First-principles data

Mo2SSe3 (space group #187), (0001) facet, Se termination above Mo, Se, Se, Mo, Se and Se, from the bulk band edges | HSE | IP: 5.45 eV
LaMn4Al8 (space group I4/mmm), (110) surface, ending in 2 Al over 2 Al and 2 Mn | r²SCAN | vacuum work function: 4.05 eV
Cu2MgSnSe4 (space group I-4), (001) surface, ending in Cu (out of CuSn) over 2 Se | r²SCAN | vacuum work function: 6.23 eV
GeRhTe (space group #61), self-trapped electron polaron | r²SCAN (remark: no self-trapped carrier was found) | polaron stabilization energy: 0.00 eV
Be3Se4Zn (space group #215), Be–Zn exchange defect, charge: 0 | r²SCAN | site-exchange energy for two neighboring atoms: -0.13 eV
HfZr5N6 (space group C2/m), (131) surface, ending in HfZr5N6 over HfZr5N6 | r²SCAN | specific surface energy: 1.58 J/m2
CuF4Ni (space group #14), (100) facet, F termination above Cu, from the bulk band edges | r²SCAN+U | IP: 6.67 eV
AgGaS0.5Se1.5 (space group #122), random solid solution | r²SCAN | atomic volume: 24.0 Å³/atom
Sr6YRh(BO3)6 (space group R-3), (31-42) surface, ending in Sr (out of Sr2BO) over O, half a plane of O, half a plane of O, SrBO (out of Sr2BO) and SrB2O3 | r²SCAN | specific surface energy: 1.22 J/m2
HgRh2Se4 (space group #227), missing mercury atom (v(Hg)) | r²SCAN with HSE06 band edges (remark: further charges may be stable) | (2-/-) charge transition level above the VBM: 0.60 eV | (2-/-) charge transition level below the CBM: 0.35 eV
Ba3O6Sb2 (space group #2), (011) facet, Sb termination above Ba, from the bulk band edges | r²SCAN | E_vac − E_CBM: 1.15 eV
w-AlN, hafnium at the aluminum position (Hf(Al)) | HSE (remark: further charges may be stable) | ZPL for capture of a valence-band hole (initial charge state 0): 4.96 eV | reorganization energy for hole capture by the q = 0 defect: 0.97 eV | mean energy of the phonons coupled to hole capture by a centre of charge 0: 74 meV | lower limit of the Huang-Rhys parameter for hole capture at q = 0: 13.1 | classical nonradiative hole-trapping barrier (defect charge 0 before capture): 4.12 eV | luminescence band maximum for radiative capture of a hole by the defect with charge 0: 3.99 eV
Sr2Zr3O8 (space group C2/m), self-trapped hole | r²SCAN | polaron stabilization energy: 0.77 eV | height of the level above the top of the valence band: 2.15 eV | energy cost of the lattice distortion: 1.38 eV
LaAs2P3 (space group P21/m), P vacancy, site 2e at 0.28 0.25 0.93, in the growth that favours it most | r²SCAN with HSE06 band edges | ΔE_f(q = 0) with the Fermi energy at the VBM: 0.73 eV | ΔE_f(q = -1) with the Fermi energy at the VBM: 0.75 eV
Zr0.857Mo0.143S2 (space group #164), random solid solution | r²SCAN+rVV10 | average sphere-integrated spin moment magnitude per Mo atom: 0.81 μ_B
N3WY (space group #11), (001) facet, N termination above W, from the bulk band edges | HSE | E_vac − E_CBM: 4.17 eV
CuInS5Zn3 (space group #1), aluminum at the zinc position (Al(Zn)), Wyckoff 1a (0.0, 0.2, 0.4), at the chemical potential limit that most favors the defect | r²SCAN with HSE06 band edges | defect formation energy E^f for a mid-gap Fermi level: 0.09 eV
NiPRh (space group #129), neutral missing phosphorus atom (v(P)), P-rich regime | r²SCAN | formation enthalpy: 3.72 eV
CHf4N3 (space group #221) | r²SCAN | ΔH_f: -1.73 eV atom⁻¹
NO2Ti6 (space group #162), (0001) facet, a half layer of O termination above 3 Ti | r²SCAN | specific surface energy: 2.06 J/m2
InLa3Te6 (space group #36), (010) facet, 2 Te termination above Te | r²SCAN+rVV10 | specific surface energy: 0.74 J/m2
GaSb, Hf migration by the interstitial mechanism, zinc-blende, charge +1, unpaired electrons: 3 | RPA+ on HSE06's orbitals (remark: If the spin changes on the way, to 1 unpaired electrons, the barrier in r2SCAN could be as low as 1.19 eV) | 3D migration barrier: 1.61 eV
HgCd2Te2Se (space group Cmc21), (100) surface, ending in Cd over Te, from the bulk band edges | HSE | IP: 5.65 eV
CeHf7O16 (space group #1) | r²SCAN | E above hull: 44 meV per atom | cohesive energy (E_coh): 7.66 eV atom⁻¹ | D_calc: 9.92 g/cm^3 | formation energy E_f calculated with spin–orbit coupling (SOC): -3.743 eV atom⁻¹